| compound | space group | system | theory | remark | result |
|---|---|---|---|---|---|
| rhombohedral MnCdBr4 | R-3m | neutral interstitial H (H_i), 24-atom cell | PBEsol+DMFT | - | largest long-lived d-shell local moment in the paramagnetic state 4.879 μ_B; highest instantaneous on-site magnetic moment of the d electrons 4.890 μ_B |
| rhombohedral CrNaF6 | R-3 | Cr-site vanadium, 1 in 4 | PBEsol+DMFT | - | largest long-lived d-shell local moment in the paramagnetic state 1.030 μ_B; highest instantaneous on-site magnetic moment of the d electrons 1.683 μ_B |
| Fe2B | I4/mcm | Pt substituting for Fe, 1 in 16 | PBEsol+DMFT | - | largest long-lived d-shell local moment in the paramagnetic state 1.069 μ_B; highest instantaneous on-site magnetic moment of the d electrons 2.012 μ_B |
| rhombohedral Mn3N2 | R-3c | (0001)-oriented surface, 9.1 Å film | PBEsol+DMFT | - | largest long-lived d-shell local moment in the paramagnetic state 4.033 μ_B; highest instantaneous on-site magnetic moment of the d electrons 4.168 μ_B |
| tetragonal PdMn2Hf3 | P4/mmm | - | PBEsol+DMFT | - | largest long-lived d-shell local moment in the paramagnetic state 0.261 μ_B; highest instantaneous on-site magnetic moment of the d electrons 1.798 μ_B; m*/m_band 1.268 |
| delafossite AlCuO2 | R-3m | Cu-site Fe (Fe_Cu), 14.3% Fe | PBEsol+DMFT | - | largest long-lived d-shell local moment in the paramagnetic state 3.170 μ_B; highest instantaneous on-site magnetic moment of the d electrons 3.268 μ_B |
| tetragonal CrNb4N5 | I4/m | (110)-oriented surface, 9.7 Å film | PBEsol+DMFT | - | largest long-lived d-shell local moment in the paramagnetic state 2.433 μ_B; highest instantaneous on-site magnetic moment of the d electrons 2.848 μ_B |
| tetragonal Au2Ni4Mn2N | I4/mmm | - | PBEsol+DMFT | not the ground state | largest long-lived d-shell local moment in the paramagnetic state 3.546 μ_B; highest instantaneous on-site magnetic moment of the d electrons 3.710 μ_B |